Simulation summary

AlBN2 (Pmm2), at 4 GPa / DFT (LDA) / hole mass (harmonic mean over directions) 1.803 m_e